Simulation summary

When NaCrV2O7 (C2) is calculated with r2SCAN+U, the electron effective mass m* is 6.00 m_e.
We ran r2SCAN+rVV10 on RbHoS2 (R-3m) and found that its electron effective mass m* is 0.53 m_e.